Calculated properties

Calculations on the point defect Zn_{Cu} in Ag-Cu-Al compound AgCuAl6 (space group Pmmm) (on 1 of 4 sublattice sites) with DFT (PBE) (remark: doubtful) yield a density of states within about 0.4 eV of the Fermi level of 0.302 states/eV per atom.

With DFT (PBEsol), we obtain for B2Rh6Sn5 (space group P-62m) a density of states within about 0.4 eV of the Fermi level of 0.309 states/eV per atom.

With DFT-LDA, we obtain for CSi5 (space group C2/m) a density of states within about 0.4 eV of the Fermi level of 0.084 states/eV per atom.

With r²SCAN+D3(BJ)-ATM, we obtain for the point defect V_{Cu}^{×} (next to 4 Al and 4 Cu) in D03 AlCu3 (calculated in a cell of 32 atoms) a density of states within about 0.4 eV of the Fermi level of 0.270 states/eV per atom.

Calculations on the point defect V_{Mg}^{×} in Sr2MgReO6 (strontium magnesium rhenium oxide) (space group Fm-3m) (calculated in a cell of 40 atoms) with DFT (PBE) (remark: doubtful) yield a density of states within about 0.4 eV of the Fermi level of 0.215 states/eV per atom, a spin polarisation near the Fermi level of 34.22 %, a net spin moment of the cell of 1.539 μB and a largest spin moment on one atom of 0.184 μB.

With DFT (PBEsol), we obtain for the point defect N_{C} (site 2 of 6) in TiTa7Al2C6 (titanium tantalum aluminum carbide) (space group P3m1) (doped with 16.7% nitrogen) a density of states within about 0.4 eV of the Fermi level of 0.332 states/eV per atom.

With rVV10, we obtain for FeNbS4 (iron niobium sulfide) (space group P-6m2) a density of states within about 0.4 eV of the Fermi level of 0.616 states/eV per atom, a spin polarisation near the Fermi level of -17.05 % and a largest spin moment on one atom of 1.542 μB.

Calculations on the Al-Ag compound AlAg (space group P4/mmm) with LAK yield a density of states within about 0.4 eV of the Fermi level of 0.320 states/eV per atom, a Drude plasma energy (mean over directions) of 8.115 eV, a Drude plasma energy (in the basal plane) of 8.180 eV, a Drude plasma energy (along c) of 7.983 eV, a resistivity times mean free path, ρλ (mean over directions) of 8.929 10⁻¹⁶ Ω m² and a resistivity times mean free path, ρλ (in the basal plane) of 8.718 10⁻¹⁶ Ω m².

Calculations on the point defect In_{Cu} (site 2 of 3) in Sn2Cu5Te7 (tin copper telluride) (space group C2) (doped with 20% indium) with DFT (PBE) yield a density of states within about 0.4 eV of the Fermi level of 0.317 states/eV per atom.

With DFT (PBE), we obtain for a neutral H interstitial in TiIrO4 (space group Cmmm) (24-atom cell) a density of states within about 0.4 eV of the Fermi level of 0.318 states/eV per atom.

With DFT (PBEsol), we obtain for the point defect Ga_{B} in AlB2-type hafnium diboride (space group P6/mmm) (on 1 of 16 sublattice sites) a density of states within about 0.4 eV of the Fermi level of 0.103 states/eV per atom.

Calculations on PtSeTe (space group P-3m1) with r²SCAN+rVV10 yield a density of states within about 0.4 eV of the Fermi level of 0.340 states/eV per atom.

Calculations on Th2GaH4 (space group I4/mcm) with r2SCAN meta-GGA yield a density of states within about 0.4 eV of the Fermi level of 0.224 states/eV per atom.

With revPBE, we obtain for a neutral W vacancy in WAl5 (space group P6322) (36-atom cell) a density of states within about 0.4 eV of the Fermi level of 0.267 states/eV per atom.

Calculations on the point defect Ga_{i}^{×} in AuGaTe2 (gold gallium telluride) (space group P3m1) (calculated in a cell of 36 atoms) with DFT-LDA yield a density of states within about 0.4 eV of the Fermi level of 0.316 states/eV per atom.

Calculations on the point defect V_{Ta}^{×} in Ta-Mo compound TaMo (space group Cmmm) (calculated in a cell of 32 atoms) with DFT (PBEsol) yield a density of states within about 0.4 eV of the Fermi level of 0.751 states/eV per atom.